[B3LYP-D4/C-PCM] intermediate in the aqueous cleavage of the Ge-Ge bond of Ge(GeH3)3-GeH3 (a cluster model of germanium) by F⁻, 3 further explicit waters, etchant at 1 mol/L, direct path with no adduct; at this point: with the bond broken and a new group on the center: Ge-Ge distance (bond to the leaving group) = 3.678 Å, Ge-F distance (new bond) = 1.909 Å, angle between the new bond and the bond to the leaving group = 168 degrees
[B3LYP-D4/C-PCM] Ge(GeH₃)F₂–GeH₃ in aqueous solution, reactant state, dash marks the bond to be attacked: Ge-Ge distance (bond to the leaving group) = 2.455 Å
[B3LYP-D4/C-PCM] second intermediate in the aqueous cleavage of the Ge-Ge bond of Ge(OH)3-GeH3 (a cluster model of germanium) by OH⁻, 3 further explicit waters, etchant at 1 mol/L, associative path; at this point: with the bond broken and a new group on the center: Ge-Ge distance (bond to the leaving group) = 4.241 Å
[B3LYP-D4/C-PCM] first transition state in the aqueous oxidation of the Ge-Ge bond of Ge(GeH3)(OH)2-GeH3 (a cluster model of germanium) by HOCl, 3 further explicit waters, etchant at 1 mol/L, multistep oxidation; at this point: Ge-O forms and 3 H transfers: Ge-Ge distance (bond to the leaving group) = 2.449 Å, magnitude of the imaginary frequency = 576 cm-1, Ge-O distance (forming bond) = 2.241 Å, angle between the forming bond and the bond to the leaving group = 83 degrees
[B3LYP-D4/C-PCM] first transition state in the aqueous oxidation of the Ge-Ge bond of GeH2F-GeH3 (a cluster model of germanium) by HO2⁻, 3 further explicit waters, etchant at 1 mol/L, multistep oxidation; at this point: Ge-O forms and 2 H transfers: Ge-Ge distance (bond to the leaving group) = 2.434 Å, magnitude of the imaginary frequency = 758 cm-1, Ge-O distance (forming bond) = 2.501 Å, angle between the forming bond and the bond to the leaving group = 86 degrees
[B3LYP-D4/C-PCM] the second intermediate in the aqueous cleavage of the Ge-Ge bond of GeF3-GeH3 (a cluster model of germanium) by HF2⁻, 3 further explicit waters, etchant at 1 mol/L, associative path; at this point: adduct: Ge-Ge distance (bond to the leaving group) = 2.451 Å
[B3LYP-D4/C-PCM] first intermediate in the aqueous cleavage of the Ge-Ge bond of Ge(OH)3-GeH3 (a cluster model of germanium) by F⁻, 3 further explicit waters, etchant at 1 mol/L, associative path; at this point: adduct: Ge-Ge distance (bond to the leaving group) = 2.437 Å, Ge-F distance (new bond) = 1.982 Å, angle between the new bond and the bond to the leaving group = 88 degrees
[B3LYP-D4/C-PCM] second transition state in the aqueous cleavage of the Ge-Ge bond of Ge(GeH3)(OH)2-GeH3 (a cluster model of germanium) by water (helped by NH3), 3 further explicit waters, etchant at 1 mol/L, associative path; at this point: Ge-Ge breaks: Ge-Ge distance (bond to the leaving group) = 3.294 Å, magnitude of the imaginary frequency = 55 cm-1
[B3LYP-D4/C-PCM] the second transition state in the aqueous cleavage of the Ge-Ge bond of GeF3-GeH3 (a cluster model of germanium) by HF2⁻, 3 further explicit waters, etchant at 1 mol/L, associative path; at this point: Ge-F forms and H transfer: Ge-Ge distance (bond to the leaving group) = 2.438 Å, magnitude of the imaginary frequency = 142 cm-1, Ge-F distance (forming bond) = 2.438 Å, angle between the forming bond and the bond to the leaving group = 78 degrees
[B3LYP-D4/C-PCM] intermediate in the aqueous oxidation of the Ge-Ge bond of GeH(OH)2-GeH3 (a cluster model of germanium) by HO2⁻, 3 further explicit waters, etchant at 1 mol/L, multistep oxidation; at this point: adduct: Ge-Ge distance (bond to the leaving group) = 2.450 Å
[B3LYP-D4/C-PCM] Ge(SiH₃)₂(OH)–GeH₃ in aqueous solution, reactant state, dash marks the bond to be attacked: Ge-Ge distance (bond to the leaving group) = 2.450 Å
[B3LYP-D4/C-PCM] the first intermediate in the aqueous cleavage of the Ge-Ge bond of Ge(GeH3)F2-GeH3 (a cluster model of germanium) by F⁻, 3 further explicit waters, etchant at 1 mol/L, associative path; at this point: adduct: Ge-Ge distance (bond to the leaving group) = 2.448 Å
[B3LYP-D4/C-PCM] second transition state in the aqueous cleavage of the Ge-Ge bond of Ge(GeH3)3-GeH3 (a cluster model of germanium) by water, 3 further explicit waters, in pure water, direct path with no adduct; at this point: H transfer: Ge-Ge distance (bond to the leaving group) = 4.189 Å, magnitude of the imaginary frequency = 586 cm-1
[B3LYP-D4/C-PCM] fourth transition state in the aqueous cleavage of the Ge-Ge bond of GeF3-GeH3 (a cluster model of germanium) by F⁻, 3 further explicit waters, etchant at 1 mol/L, associative path; at this point: 2 H transfers: Ge-Ge distance (bond to the leaving group) = 4.433 Å, magnitude of the imaginary frequency = 680 cm-1
[B3LYP-D4/C-PCM] the second transition state in the aqueous cleavage of the Ge-Ge bond of Ge(GeH3)(OH)2-GeH3 (a cluster model of germanium) by water (helped by H3PO4), 3 further explicit waters, etchant at 1 mol/L, direct path with no adduct; at this point: 2 H transfers: Ge-Ge distance (bond to the leaving group) = 5.905 Å, magnitude of the imaginary frequency = 666 cm-1
[B3LYP-D4/C-PCM] third transition state in the aqueous cleavage of the Ge-Ge bond of GeF3-GeH3 (a cluster model of germanium) by F⁻, 3 further explicit waters, etchant at 1 mol/L, associative path; at this point: Ge-Ge breaks and H transfer: Ge-Ge distance (bond to the leaving group) = 3.685 Å, magnitude of the imaginary frequency = 64 cm-1